{"compound": "amorphous In-Zn oxide (In:Zn = 1:3)", "system": "O atom (bonded to 4 Zn; 2.54 Å from the defect) at an O vacancy holding one H (charge -1; as H on metal; the missing O was bonded to 4 Zn; nearest metals Zn at 1.3 Å, Zn at 1.7 Å, Zn at 1.7 Å, Zn at 2.8 Å and In at 3.3 Å)", "method": "LAK on r²SCAN geometries", "remark": "such values missed their lab check; a learned potential made the glass; it may ionize in a larger cell; metals trap two of the electrons, and in HSE06 such forms are almost never as stable as charge +1; includes a lasting rearrangement of the glass", "NQCC C_Q for ¹⁷O [MHz]": -1.57}
{"compound": "amorphous phase of InGaZnO4 (270 K/ps quench)", "system": "O atom (bonded to 1 In and 2 Zn at 1.87 to 2.03 Å), pristine, quenched model 3", "method": "r²SCAN with semicore states", "remark": "such values missed their lab check; a learned potential made the glass; the sign means little, as η is near 1", "NQCC C_Q for ¹⁷O [MHz]": 4.22}
{"compound": "amorphous Ga2O3", "system": "O atom (bonded to 3 Ga at 1.86 to 1.95 Å) (the highest in coupling of 3 such), defect-free, quenched sample 1", "method": "HSE06 on r²SCAN geometries", "remark": "such values missed their lab check; a learned potential made the glass", "NQCC C_Q for ¹⁷O [MHz]": 6.38}
{"compound": "indium gallium oxide (amorphous, 1 In per 5 Ga)", "system": "O atom (bonded to 3 Ga at 1.89 to 1.91 Å) (the lower in coupling of 2 such), pristine, quenched model 1", "method": "r²SCAN with semicore states", "remark": "such values missed their lab check; a learned potential made the glass", "NQCC C_Q for ¹⁷O [MHz]": 4.50}
{"compound": "amorphous indium gallium zinc oxide with an atomic ratio of In:Ga:Zn = 2:1:1", "system": "O atom (bonded to 3 In and 1 Zn; to 2 In and 1 Zn without the defect; 2.54 Å from the defect) at interstitial H (charge -1; as H on metal; nearest metals Zn at 1.6 Å, In at 2.0 Å, In at 2.4 Å, Zn at 2.8 Å and Ga at 3.7 Å)", "method": "r²SCAN", "remark": "such values missed their lab check; a learned potential made the glass; usually not the lowest form at this charge; includes a lasting rearrangement of the glass", "NQCC C_Q for ¹⁷O [MHz]": 3.36, "EFG tensor asymmetry": 0.65}
{"compound": "amorphous indium gallium zinc oxide with an atomic ratio of In:Ga:Zn = 1:1:2", "system": "O atom (bonded to 2 In and 2 Zn; 3.54 Å from the defect) at interstitial H (charge +1; as a hydroxyl; nearest metals Ga at 2.4 Å, Zn at 2.5 Å, Zn at 2.6 Å, Zn at 2.8 Å and Ga at 2.9 Å)", "method": "r²SCAN", "remark": "such values missed their lab check; a learned potential made the glass", "NQCC C_Q for ¹⁷O [MHz]": 4.10, "EFG tensor asymmetry": 0.58}
{"compound": "indium gallium oxide (amorphous, 1 In per 1 Ga)", "system": "O atom (bonded to 1 In and 2 Ga at 1.85 to 2.19 Å), pristine, quenched model 1", "method": "r²SCAN with semicore states", "remark": "such values missed their lab check; a learned potential made the glass", "NQCC C_Q for ¹⁷O [MHz]": 5.98}
{"compound": "amorphous indium gallium zinc oxide with an atomic ratio of In:Ga:Zn = 5:1:3", "system": "O atom (bonded to 2 In and 1 Ga at 1.83 to 2.20 Å), pristine, quenched model 1", "method": "LAK on r²SCAN geometries", "remark": "such values missed their lab check; a learned potential made the glass", "NQCC C_Q for ¹⁷O [MHz]": 4.13}